The (100) surface of TaNb3N4 (space group Imm2) (7.3 Å film) was studied in PBEsol, where its avg. NN distance rNN equals 2.129 Å, its z_max − z_min of the slab's atomic positions equals 5.696 Å and its shortest interatomic distance equals 2.032 Å.
Within PBEsol, NiAg2Al5(110) (space group Pmm2, No. 25) (9.3 Å film) is found to have an avg. NN distance rNN of 2.571 Å, a z_max − z_min of the slab's atomic positions of 7.230 Å and a shortest interatomic distance of 2.398 Å.
Within r2SCAN, RhTaO4(110) (space group I41md, No. 109) (9.5 Å film) is found to have an avg. NN distance rNN of 1.922 Å, a z_max − z_min of the slab's atomic positions of 9.094 Å and a shortest interatomic distance of 1.852 Å.
The (001) surface of beta-SbO2 (space group C2/c) (6.5 Å film) was studied in PBEsol, where its avg. NN distance rNN equals 1.955 Å, its z_max − z_min of the slab's atomic positions equals 6.467 Å and its shortest interatomic distance equals 1.931 Å.
Within PBEsol, a film with its surfaces parallel to the (100) planes of CdAl2 (about 7 Å thick ({110} on the underlying cubic axes), with Mg for the outermost Cd) is found to have an avg. NN distance rNN of 2.796 Å, a thickness d from the bottommost to the topmost atom of 5.874 Å and a nearest-neighbour separation between a substitutional atom and the host film of 2.937 Å.
Within PBEsol, Au5CuSn6(100) (space group C2/m, No. 12) (19.8 Å film) is found to have an avg. NN distance rNN of 2.732 Å, a z_max − z_min of the slab's atomic positions of 18.21 Å and a shortest interatomic distance of 2.600 Å.
AlBN2(11-20) (space group R3m, No. 160) (5.7 Å film) was studied in PBEsol, where its avg. NN distance rNN equals 1.549 Å, its z_max − z_min of the slab's atomic positions equals 4.719 Å and its shortest interatomic distance equals 1.448 Å.
HfZrPdPtSi2(010) (space group Pmc21, No. 26) (15.1 Å film) was studied in PBEsol, where its avg. NN distance rNN equals 2.545 Å, its z_max − z_min of the slab's atomic positions equals 13.71 Å and its shortest interatomic distance equals 2.414 Å.
wurtzite aluminium nitride(10-10) (21.4 Å film) was studied in LDA, where its avg. NN distance rNN equals 1.855 Å, its z_max − z_min of the slab's atomic positions equals 19.55 Å and its shortest interatomic distance equals 1.760 Å.
Within PBEsol, GeSi2N4(010) (space group P21/m, No. 11) (5.9 Å film) is found to have an avg. NN distance rNN of 1.699 Å, a z_max − z_min of the slab's atomic positions of 4.978 Å and a shortest interatomic distance of 1.620 Å.
Ni2In3(0001) (space group P-3m1, No. 164) (5.4 Å film) was studied in PBE, where its avg. NN distance rNN equals 2.699 Å, its z_max − z_min of the slab's atomic positions equals 3.793 Å and its shortest interatomic distance equals 2.687 Å.
t-hafnium(IV) oxide(101) (11.9 Å film) was studied in PBE, where its avg. NN distance rNN equals 2.053 Å, its z_max − z_min of the slab's atomic positions equals 10.51 Å and its shortest interatomic distance equals 2.013 Å.
Within LDA, ordered Sc0.5Al0.5N(110) (space group P4/mmm, No. 123) (6.4 Å film) is found to have an avg. NN distance rNN of 2.047 Å, a z_max − z_min of the slab's atomic positions of 4.350 Å and a shortest interatomic distance of 1.941 Å.
FeCoNi(100) (space group Imm2, No. 44) (3.6 Å film) was studied in LDA, where its avg. NN distance rNN equals 2.289 Å, its z_max − z_min of the slab's atomic positions equals 2.277 Å and its shortest interatomic distance equals 2.186 Å.
Within PBEsol, ordered CoGe0.5Si0.5(100) (space group P21, No. 4) (8.9 Å film) is found to have an avg. NN distance rNN of 2.311 Å, a z_max − z_min of the slab's atomic positions of 7.654 Å and a shortest interatomic distance of 2.261 Å.
A freestanding sheet of NbWS4 (space group Cm, No. 8) (2 layers) was studied in PBE+D3(BJ), where its avg. NN distance rNN equals 2.419 Å, its thickness d from the bottommost to the topmost atom equals 9.069 Å and its average interlayer spacing equals 5.912 Å.
Pd2Au(001) (space group Cmcm, No. 63) (7.9 Å film) was studied in PBEsol, where its avg. NN distance rNN equals 2.739 Å, its z_max − z_min of the slab's atomic positions equals 6.000 Å and its shortest interatomic distance equals 2.721 Å.
ordered WGe0.5Si1.5(010) (space group Amm2, No. 38) (6.9 Å film) was studied in PBE, where its avg. NN distance rNN equals 2.544 Å, its z_max − z_min of the slab's atomic positions equals 5.192 Å and its shortest interatomic distance equals 2.478 Å.
The (010) surface of PdNiSi2 (space group Pmc21) (5.9 Å film) was studied in PBE, where its avg. NN distance rNN equals 2.354 Å, its z_max − z_min of the slab's atomic positions equals 4.806 Å and its shortest interatomic distance equals 2.320 Å.
palladium(110) (space group Fm-3m, No. 225) (12.5 Å film) was studied in PBE, where its avg. NN distance rNN equals 2.738 Å, its z_max − z_min of the slab's atomic positions equals 10.99 Å and its shortest interatomic distance equals 2.712 Å.
Within PBE, calcium difluoride(010) (space group Pnma, No. 62) (5.5 Å film) is found to have an avg. NN distance rNN of 2.222 Å, a z_max − z_min of the slab's atomic positions of 5.162 Å and a shortest interatomic distance of 2.159 Å.
lanthanum hexaboride(111) (space group Pm-3m, No. 221) (4.8 Å film) was studied in PBEsol, where its avg. NN distance rNN equals 1.810 Å, its z_max − z_min of the slab's atomic positions equals 3.088 Å and its shortest interatomic distance equals 1.620 Å.
Within r2SCAN, Pb3Sn2SSe4(11-20) (space group R3m, No. 160) (6.4 Å film) is found to have an avg. NN distance rNN of 2.690 Å, a z_max − z_min of the slab's atomic positions of 4.265 Å and a shortest interatomic distance of 2.402 Å.
A (100) film of LiAl3 (about 10 Å thick, with Mg for the outermost Al) was studied in PBE, where its avg. NN distance rNN equals 2.804 Å, its thickness d from the bottommost to the topmost atom equals 8.764 Å and its nearest-neighbour separation between a substitutional atom and the host film equals 2.766 Å.
Within PBEsol, VTiSi2(010) (space group Cmmm, No. 65) (8.4 Å film) is found to have an avg. NN distance rNN of 2.511 Å, a z_max − z_min of the slab's atomic positions of 6.472 Å and a shortest interatomic distance of 2.487 Å.
columbium carbide(10-10) (space group P63/mmc, No. 194) (10.8 Å film) was studied in PBE, where its avg. NN distance rNN equals 2.196 Å, its z_max − z_min of the slab's atomic positions equals 9.359 Å and its shortest interatomic distance equals 2.151 Å.
A sheet of TiSn2S6 (space group C2/m) (2 layers) was studied in PBE+D3(BJ), where its avg. NN distance rNN equals 2.499 Å, its thickness d from the bottommost to the topmost atom equals 8.816 Å and its average interlayer spacing equals 5.747 Å.
NaNCO(11-20) (space group R3m, No. 160) (6.9 Å film) was studied in r2SCAN, where its avg. NN distance rNN equals 1.481 Å, its z_max − z_min of the slab's atomic positions equals 5.545 Å and its shortest interatomic distance equals 1.186 Å.
Within PBE, ordered Nb0.5Ta0.5Si(010) (space group Amm2, No. 38) (4.9 Å film) is found to have an avg. NN distance rNN of 2.589 Å, a z_max − z_min of the slab's atomic positions of 3.275 Å and a shortest interatomic distance of 2.566 Å.
The (001) surface of HfSiO4 (space group P21/c) (10.0 Å film) was studied in PBE, where its avg. NN distance rNN equals 1.800 Å, its z_max − z_min of the slab's atomic positions equals 8.800 Å and its shortest interatomic distance equals 1.680 Å.
A freestanding sheet of Sn5ZnO6 (space group Pmm2, No. 25) (2 layers) was studied in PBE+D3(BJ), where its avg. NN distance rNN equals 2.162 Å, its thickness d from the bottommost to the topmost atom equals 7.227 Å and its average interlayer spacing equals 4.813 Å.
Within PBEsol, BaAg2Ga(11-20) (space group R-3m, No. 166) (9.1 Å film) is found to have an avg. NN distance rNN of 2.834 Å, a z_max − z_min of the slab's atomic positions of 6.980 Å and a shortest interatomic distance of 2.641 Å.